At the r2SCAN+rVV10 level, a shorted capacitor of wurtzite AlN (0001) between Al(111) electrodes (8 cation planes thick, fcc Al strained to fit the film, abrupt single-domain model, polarized from bottom to top, with one N moved from the film's outermost layer into the electrode at the top interface, one per 58 Å², neutral cell) (remark: not checked against measurements; an electrode reconstructed) shows an energy change on moving that nitrogen atom into the electrode of 3.88 eV, a defect-to-bottom-electrode electron transfer (Bader, electrode atoms only) of 0.15, a number of electrons donated by the defect to the top electrode's own atoms (Bader analysis) of -2.91, a Bader charge of the moved N of -2.44 e and a depth of the moved N past the electrode's first metal plane of 1.63 Å.
At the PBEsol with a finer k-mesh on r2SCAN+rVV10 geometries level, a wurtzite-type Al0.67Sc0.33N(0001) capacitor with Si-terminated CoSi2(111) electrodes at zero bias (8 cation planes thick, ordered alloy with zigzag chains of the rarer cation, fluorite-type CoSi2 strained to fit the film, abrupt single-domain model, polarized from bottom to top, with one N moved from the film's outermost layer into the electrode at the bottom interface, one per 83 Å², neutral cell) (remark: not checked against measurements; an electrode reconstructed) shows an energy change on moving that nitrogen atom into the electrode of 2.65 eV.
At the RPBE on r2SCAN+rVV10 geometries level, a shorted capacitor of wurtzite AlN (0001) between W(110) electrodes (8 cation planes thick, bcc W strained to fit the film, abrupt single-domain model, polarized from bottom to top, with one N moved from the film's outermost layer into the electrode at the bottom interface, one per 42 Å², neutral cell) (remark: not checked against measurements) shows an energy change on moving that nitrogen atom into the electrode of 3.57 eV.
According to RPBE on r2SCAN+rVV10 geometries, a wurtzite AlN(0001) thin film sandwiched between MoSi2(110) electrodes under short-circuit conditions (8 cation planes thick, tetragonal MoSi2 strained to fit the film, abrupt single-domain model, polarized from bottom to top, with one N moved from the film's outermost layer into the electrode at the top interface, one per 75 Å², neutral cell) (remark: not checked against measurements; an electrode reconstructed; includes the electrode's rearranging) has an energy change on moving that nitrogen atom into the electrode of 4.44 eV.
According to r2SCAN+rVV10, a wurtzite AlN(0001) film sandwiched between two Mo(110) electrodes under short-circuit boundary conditions (8 cation planes thick, bcc Mo strained to fit the film, abrupt single-domain model, polarized from bottom to top, with one N moved from the film's outermost layer into the electrode at the bottom interface, one per 42 Å², neutral cell) (remark: not checked against measurements; includes the electrode's rearranging) has an energy change on moving that nitrogen atom into the electrode of 3.23 eV.
At the spin-polarized r2SCAN+rVV10 on geometries relaxed without spin level, a wurtzite-type AlN(0001) capacitor with O-terminated IrO2(101) electrodes at zero bias (8 cation planes thick, rutile IrO2 strained to fit the film, single domain, polarized from bottom to top, with one N moved from the film's outermost layer into the electrode at the bottom interface, one per 50 Å², neutral cell) (remark: not checked against measurements; an electrode reconstructed; the vacancy moved or changed its form; the defect is spread over several sites) shows an energy change on moving that nitrogen atom into the electrode of -1.07 eV.